| compound | system | method | shortest Ta-Cl distance (center to ligand) [Å] | longest Ta-Cl distance (center to ligand) [Å] | shortest Ta-N distance (center to ligand) [Å] | longest Ta-N distance (center to ligand) [Å] | smallest Cl-Ta-Cl angle [degrees] | largest Cl-Ta-Cl angle [degrees] |
|---|---|---|---|---|---|---|---|---|
| gaseous TaCl4(Me-amd)⁺ | doublet, cation of: tetrachloro(N,N'-dimethylacetamidinato)tantalum | ωB97X-D3(BJ) | 2.247 | 2.304 | 2.266 | 2.271 | 95 | 161 |